DFT results

PBE predicts that Sn3Ge2Si [P3m1] has a formation energy of 0.1 eV/atom.

PBE+D3(BJ) predicts that MoPtSe4 [P-6m2] has a formation energy of -0.3 eV/atom.